DFT results

## antifluorite dicalcium silicide
PBEsol results
Hill-averaged shear modulus GH: 25.45 GPa
Hill Young's modulus EH: 62.70 GPa
elastic stiffness c11: 85.45 GPa
elastic stiffness c12: 15.75 GPa
elastic stiffness c44: 20.58 GPa

## rock-salt lead telluride (Fm-3m)
PBE results
Hill-averaged shear modulus GH: 24.06 GPa
Hill Young's modulus EH: 59.85 GPa
elastic stiffness c11: 104.8 GPa
elastic stiffness c12: 6.04 GPa
elastic stiffness c44: 14.20 GPa
highest zone-center phonon frequency of the computed cell: 70.80 cm^-1
measured: shear modulus = 21.1 GPa (rock salt, ultrasonic sound velocity), Young's modulus = 58 GPa, C11 = 107.95 GPa (single crystal, 303.2 K), C12 = 7.64 GPa (altaite, 298 K), C44 = 13.2 GPa (single crystal)